Simulation summary

Within PBEsol (partly with r²SCAN force constants) + T-matrix and Boltzmann transport, In at the C position (InC) in 4H-silicon carbide (4H, C(h) site, charge state +1, 2 unpaired electrons, free-carrier scattering neglected, defect concentration 1×10²⁰ cm⁻³, directionally averaged) (remark: the same calculation in r2SCAN missed its lab check on dopants that give free carriers; the defect's scattering is probably a little low; leaves out scattering by the defect's spin or reorientation; from a small supercell, whose images affect the defect strongly; sensitive to a small gap between the defect's levels) is found to have a suppression of the phonon thermal conductivity at 300 K of 73 % and an additional thermal resistivity at 300 K of 6.4 m K/kW.
Mn on Ga's site in wurtzite GaN in P63mc (charge -1, 5 unpaired electrons, no free-carrier scattering, 1e20 defects/cm³, averaged over directions) was studied in HSE06 (partly with r²SCAN force constants) + T-matrix and Boltzmann transport (remark: the same calculation in r2SCAN missed its lab check on dopants that give free carriers; the defect's scattering is probably a little low; leaves out scattering by the defect's spin or reorientation), where its suppression of the phonon thermal conductivity at 300 K equals 25 % and its additional thermal resistivity at 300 K equals 1.4 m K/kW.